Calculated properties

compound  space group  method  energy difference ΔE with respect to the R3m arrangement having 100% dissimilar-atom pairs [meV per atom]
Bi2 S1 Se1 Te1  P2₁/m, #11  PBE+D3(BJ)  4.580